| formula | space group | system | method | remark | result |
|---|---|---|---|---|---|
| cubic C | #227 | B-B pair (B$_{\mathrm{C}}$–B$_{\mathrm{C}}$), charge -1, spin 1/2, about D3d symmetry, nucleus: C with 4 C at 1.54 to 1.55 Å, 2.85 Å from the atom with the most spin, mean of 6 alike | HSE06 | - | isotropic HFCC for ¹³C -1.98 MHz; dipolar ¹³C hyperfine coupling constant T (A∥ = a$_{iso}$ + 2T) 0.34 MHz; atomic spin population (Voronoi partitioning) -0.001 electrons; p-orbital spin population in the atom's PAW sphere -0.001 electrons |
| sapphire (Al$_{2}$O$_{3}$) | - | La-C pair (La$_{\mathrm{Al}}$–C$_{\mathrm{O}}$), charge -1, spin 1/2, about C1 symmetry, nucleus: C with 3 Al at 1.89 to 1.96 Å and 1 La at 2.32 Å, part of the defect and with the most spin | r2SCAN on HSE06 geometries | in a test radical the isotropic part was over 25% off the all-electron value | isotropic HFCC for ¹³C 93.1 MHz; dipolar ¹³C hyperfine coupling constant T (A∥ = a$_{iso}$ + 2T) 66.4 MHz |
| monoclinic HfO2 | P21/c | C on O's site next to Zr on Hf's site, charge +3, spin 1/2, on the O site with 3 Hf at a mean 2.08 Å, about C1 symmetry, nucleus: C with 2 O at 1.38 to 1.40 Å, 2 Hf at 2.31 to 2.45 Å and 1 Zr at 2.63 Å, part of the defect and with the most spin | r2SCAN on HSE06 geometries | in a test radical the isotropic part was over 25% off the all-electron value | isotropic HFCC for ¹³C 143 MHz; dipolar ¹³C hyperfine coupling constant T (A∥ = a$_{iso}$ + 2T) 62.1 MHz |
| 4H-SiC | P63mc | Mo on Si's site, 4H polytype, charge 0, spin 1, on the quasi-cubic site of Si, about C3v symmetry, nucleus: C with 3 Si at 1.87 Å and 1 Mo at 2.07 Å, 2.07 Å from the atom with the most spin | DD-PBE0 on HSE06 geometries | - | isotropic HFCC for ¹³C -13.4 MHz; dipolar ¹³C hyperfine coupling constant T (A∥ = a$_{iso}$ + 2T) -0.28 MHz; atomic spin population (Voronoi partitioning) 0.041 electrons |
| monoclinic ZrO2 | P21/c | C on O's site next to Cl on O's site, charge -2, spin 1/2, on the O site with 4 Zr at a mean 2.21 Å and the O site with 3 Zr at a mean 2.09 Å, about C1 symmetry, nucleus: C with 4 Zr at 2.13 to 2.21 Å, part of the defect, 4.83 Å from the atom with the most spin | DD-PBE0 on HSE06 geometries | - | isotropic HFCC for ¹³C -0.21 MHz; dipolar ¹³C hyperfine coupling constant T (A∥ = a$_{iso}$ + 2T) -0.08 MHz; atomic spin population (Voronoi partitioning) 0.000 electrons |